DFT results

Q: What does r²SCAN + Landauer transport give for zinc on the Al sublattice at the Σ5 (210)[001] symmetric tilt grain boundary in L1₂-ordered Al$_{3}$Sc (0.89 solute atoms per nm²) (remark: this method missed its lab check on pure metals' clean boundaries; may not be converged)?
A: The solute contribution to the specific grain boundary resistance is 0.13 fΩ m², the ASR (area-specific resistance) is 1.67 fΩ m², the average reflection probability R is 49.0 % and the Landauer conductance per unit area is 0.2936 ×10¹⁵ S/m².

Q: What does scalar-relativistic Hartree-Fock give for an isolated pair of neutral Na and Pd atoms (lowest electronic state found, relative to the separate atoms) (remark: not checked against measurements)?
A: The interaction energy ΔE$_{int}$ at 1.8 Å is 2.850 eV, the interaction energy ΔE$_{int}$ at 2 Å is 1.144 eV and the interaction energy ΔE$_{int}$ at 2.2 Å is 0.350 eV.